Ag (Fm-3m), In-Pt pair (In on Ag's site and Pt on Ag's site), 108-site supercell, 2.78 Å apart, on lattice sites 2.90 Å apart, sharing 4 host neighbours; DFT-r2SCAN; minimum Pt-Ag distance 2.89 Å; off-centre shift of platinum relative to its lattice site 0.04 Å